{"compound": "USeTe", "space_group": "Pnma", "method": "PBEsol", "theoretical band gap Eg [eV]": 0.0}
{"compound": "hexagonal Au2GaMg(10-10) slab", "space_group": "P6_3/mmc, no. 194", "system": "11.4 Å film", "method": "PBEsol", "theoretical band gap Eg [eV]": 0.0}
{"compound": "NiAs-type CoS(10-10) slab", "space_group": "P6_3/mmc, no. 194", "system": "5.7 Å film", "method": "r²SCAN", "theoretical band gap Eg [eV]": 0.0}
{"compound": "tetragonal AsNiZn(0 0 1) slab", "space_group": "P4/nmm, no. 129", "system": "5.5 Å film", "method": "LDA", "theoretical band gap Eg [eV]": 0.0}
{"compound": "orthorhombic CaH4Pt(1 0 0) slab", "space_group": "Immm, no. 71", "system": "11.6 Å film", "method": "r²SCAN+rVV10+SOC", "theoretical band gap Eg [eV]": 1.5}
{"compound": "monoclinic Ge4Ti3Zr2(0 1 0) slab", "space_group": "P2_1/c, no. 14", "system": "10.3 Å film", "method": "HSE06", "theoretical band gap Eg [eV]": 0.0}
{"compound": "monoclinic AgInPd2Sc4", "space_group": "C2/m, no. 12", "method": "HSE06", "theoretical band gap Eg [eV]": 0.0}
{"compound": "hexagonal C2PSeTi4(11-20) slab", "space_group": "P-6m2, no. 187", "system": "6.4 Å film", "method": "HSE06", "theoretical band gap Eg [eV]": 0.0}
{"compound": "trigonal Cd2PbSTe2(11-20) slab", "space_group": "P3m1, no. 156", "system": "9.3 Å film", "method": "HSE06", "theoretical band gap Eg [eV]": 2.4}
{"compound": "monoclinic Ca2Ga6Zn", "space_group": "C2/m, no. 12", "method": "HISS", "theoretical band gap Eg [eV]": 0.0}
{"compound": "monoclinic BaGe3Se2Te2", "space_group": "Pm, no. 6", "method": "PBEsol", "theoretical band gap Eg [eV]": 0.3}
{"compound": "orthorhombic CGaNb3", "space_group": "Cmcm, no. 63", "method": "r²SCAN", "theoretical band gap Eg [eV]": 0.0}
{"compound": "tetragonal AgAl3Co3Cu", "space_group": "P4mm, no. 99", "method": "AM05", "theoretical band gap Eg [eV]": 0.0}
{"compound": "tetragonal ordered Ta0.1Nb0.9(1 0 1) slab", "space_group": "P4/mmm, no. 123", "system": "9.6 Å film", "method": "HSE06", "theoretical band gap Eg [eV]": 0.0}
{"compound": "rhombohedral Ni2Ru5(11-20) slab", "space_group": "R-3m, no. 166", "system": "4.0 Å film", "method": "r²SCAN", "theoretical band gap Eg [eV]": 0.0}
{"compound": "rhombohedral AgW6(10-10) slab", "space_group": "R-3, no. 148", "system": "10.3 Å film", "method": "HISS", "theoretical band gap Eg [eV]": 0.0}
{"compound": "monoclinic ordered PdSe0.5S1.5", "space_group": "P2_1, no. 4", "method": "r²SCAN+rVV10", "theoretical band gap Eg [eV]": 0.3}
{"compound": "tetragonal AgMg4Sc3(1 1 0) slab", "space_group": "P4/mmm, no. 123", "system": "12.3 Å film", "method": "SOGGA", "theoretical band gap Eg [eV]": 0.0}
{"compound": "monoclinic C2MoTa", "space_group": "P2, no. 3", "method": "r²SCAN", "theoretical band gap Eg [eV]": 0.0}
{"compound": "Ti2Nb", "space_group": "I4/mmm", "system": "(001) surface, 17.5 Å film", "method": "LDA", "theoretical band gap Eg [eV]": 0.0, "lab value": "bulk Ti2Nb (phase not stated): band gap 0 eV (a metal, no gap)"}
{"compound": "HfPd2Sn", "system": "(110)-oriented film, about 9 Å thick", "method": "LDA", "theoretical band gap Eg [eV]": 0.0}
{"compound": "monoclinic FeNb2S3Te3", "space_group": "Cm, no. 8", "method": "HSE06", "theoretical band gap Eg [eV]": 0.0}
{"compound": "PdAgSn2", "system": "(11-20) film, about 10 Å thick, with Sb for the outermost Sn", "method": "HSEsol", "theoretical band gap Eg [eV]": 0.0}
{"compound": "Mg2SSe", "space_group": "I-42d", "method": "HSE06", "theoretical band gap Eg [eV]": 3.9}